Computed values

Compound, Space group, Case, Functional, Remark, Formation energy per atom [eV/atom], expt.
rhombohedral PbSrCl₆, "R3̄m, No. 166", -, LDA, doubtful: it includes the strain energy of another functional's geometry, -1.44, -
AuCu3-type Ga₃Sc, -, -, HSE06, -, -0.53, -
monoclinic TiLi₂Sr₂Se₅, "C2/m, No. 12", -, PBEsol, -, -1.49, -
tetragonal Au₅Ag₃Nb₄, "I4mm, No. 107", -, r2SCAN, -, -0.10, -
MgFePd6, I4mm, -, BEEF-vdW, doubtful: it includes the strain energy of another functional's geometry, -0.27, -
α-silver antimony sulfide, "C2/c, No. 15", initial structure: C2, LDA, -, -0.26, "AgSbS2 (phase not stated): formation enthalpy = -103 kJ/mol, or -0.267 eV/atom (298 K, EMF)"
Mg3Hg4Se2Te5, R3m, -, PET-MAD-S 1.6 (machine-learned potential), -, -0.65, -
TiSnS2Se2, C2/m, -, HSE06, doubtful: it includes the strain energy of another functional's geometry, -0.81, -
tetragonal Nb₃Ge₂, "P4/mbm, No. 127", -, LDA, doubtful: it includes the strain energy of another functional's geometry, -0.49, -
cubic AlZnAgSc, "F4̄3m, No. 216", -, PBEsol, -, -0.36, -
cubic Co₆Hf₂C, "Fm3̄m, No. 225", -, r2SCAN, -, -0.27, -
MoSn2O6, P42/mnm, -, r2SCAN, -, -1.92, -